formula, symmetry, theory, result
PbSiGe2, Cm, DFT-PBE, mean distance from Pb to its 4 nearest neighbours 2.750 Å
PbHf2Si3N8, Pm, DFT-PBE, mean distance from Pb to its 4 nearest neighbours 2.158 Å; mean distance from Hf to its 4 nearest neighbours 2.040 Å
PbSi3Ge2Sn2, Fmm2, DFT-PBEsol, mean distance from Pb to its 4 nearest neighbours 2.739 Å
PbSi2N4, Cc, DFT-PBE, mean distance from Pb to its 4 nearest neighbours 2.101 Å